Compound, Symmetry, Theory, Remark, Result
Ca2ZrTiO6, P4/mmm, PBEsol, doubtful, hole mass (harmonic mean over directions) 1.449 m_e
monoclinic InScSe₃, #10, SevenNet-0+D3(BJ) (machine-learned potential), without LO-TO splitting, top optical phonon 302 cm-1